compound & case & functional & remark & mean energy of the Zr d level in the conduction band relative to the VBM [eV] & conduction-band Zr d-level bottom (VBM set to zero) [eV] & upper edge of the Zr d level in the conduction band relative to the VBM [eV] & filling factor of the Zr d level inside the conduction band (CB) [%] & proportion of the zirconium d level in the conduction band residing on zirconium [%] \\
\hline
Zn₂SnO₄ (P₄₁₂₂) with Zr at 3.12% of the Zn positions and a dopant density of 7.7×10^20 cm^-3 & charge-neutral periodic doping, site bonded to 6 oxygen atoms, cell fixed to the undoped r2SCAN lattice, dopant site symmetry 2, no spin-orbit interaction & TASK on r²SCAN geometries & not checked against measurements; another form is close in energy, and other methods may prefer it & 4.98 & 4.54 & 5.38 & 0.0 & 53 \\